Relaxed structures from a DFT study of the gas-phase oxidative addition IrCl3 + CH3OH → IrH(CH3O)Cl3

They can include metastable forms and fragments. Learned potentials proposed many of the starting structures.

A free molecule (1 C, 3 Cl, 4 H, 1 Ir and 1 O atoms, triplet), relaxed in ωB97X-D3(BJ):
10
pbc="F F F"
Ir 0.467 1.179 -0.184
C -0.437 -1.686 0.002
H -0.882 -1.736 -1.003
H -1.235 -1.454 0.724
H 0.054 -2.637 0.253
O 0.557 -0.677 0.034
Cl 0.379 3.342 -0.65
Cl 2.695 1.269 0.216
Cl -1.757 0.98 -0.686
H 0.159 1.42 1.294

A free molecule (1 C, 3 Cl, 4 H, 1 Ir and 1 O atoms, singlet), relaxed in ωB97X-D3(BJ):
10
pbc="F F F"
Ir -0.856 0.966 0.024
C 0.936 -1.418 0.232
H 1.453 -1.954 1.041
H 0.286 -2.105 -0.334
H 1.659 -0.975 -0.47
O 0.14 -0.411 0.824
Cl -1 -0.298 -1.873
Cl -2.23 2.468 -0.858
Cl -0.764 2.084 1.984
H 0.376 1.642 -0.57
